formula & symmetry & case & functional & remark & result \\
\hline
α-GeTe & R3m & interstitial Ru & r2SCAN+rVV10 & - & Bader charge of the Ru atom (defect charge +1) -0.17 e; Bader charge of the Ru atom (defect charge -1) -0.31 e; Bader charge of the Ru atom (defect charge -2) -0.38 e \\
a parallel bilayer of H-MoTe2 sliding from AbA BcB to AbA CaC stacking & - & under a vertical pressure of 1 GPa, sites lettered from the bottom, anions in capitals & r2SCAN+rVV10 & not checked against measurements & energy of a shear domain wall (Frenkel-Kontorova model) 1.008 eV/nm; energy of a tensile domain wall (Frenkel-Kontorova model) 1.623 eV/nm; width of a tensile domain wall (Frenkel-Kontorova model) 4.85 nm \\